First-principles data

We ran PBEsol on HSE06 geometries on Ga on N's site in wurtzite GaN [P63mc] (charge +1, spin 3/2, about C3v symmetry, nucleus: Ga with 3 N at 1.92 Å and 1 Ga at 2.33 Å, 2.33 Å from the atom with the most spin, mean of 3 alike) (remark: the isotropic part lacks core polarization) and found that its ⁶⁹Ga isotropic hyperfine coupling is 117 MHz and its b(⁶⁹Ga) (axial hf term, A∥ = a + 2b) is 23.4 MHz.
When As on Ga's site in zinc-blende GaAs [F-43m] (charge +1, spin 1/2, about Td symmetry, nucleus: Ga with 4 As at 2.45 to 2.46 Å, 4.7 Å from the atom with the most spin, mean of 6 alike) is calculated with PBEsol on HSE06 geometries (remark: the isotropic part lacks core polarization), the ⁶⁹Ga isotropic hyperfine coupling is 3.49 MHz and the b(⁶⁹Ga) (axial hf term, A∥ = a + 2b) is 0.09 MHz.
We ran DD-PBE0 on HSE06 geometries on Mg on Zn's site next to interstitial F in InGaZnO4 [P2/m] (Ga and Zn ordered in rows, charge 0, spin 1/2, about C1 symmetry, nucleus: Ga with 5 O at 1.88 to 2.12 Å, 3.55 Å from the atom with the most spin) (remark: a lower, rearranged state exists; the isotropic part lacks core polarization) and found that its ⁶⁹Ga isotropic hyperfine coupling is -34.8 MHz and its b(⁶⁹Ga) (axial hf term, A∥ = a + 2b) is 2.76 MHz.
When Mn on Ga's site in beta-Ga2O3 [C2/m] (charge 0, spin 2, on the Ga site with 6 O at a mean 2.00 Å, about C1 symmetry, nucleus: Ga with 6 O at 1.94 to 2.07 Å, 3.06 Å from the atom with the most spin, mean of 2 alike) is calculated with DFT-HSE06 (remark: the isotropic part lacks core polarization), the ⁶⁹Ga isotropic hyperfine coupling is 9.32 MHz and the b(⁶⁹Ga) (axial hf term, A∥ = a + 2b) is 0.79 MHz.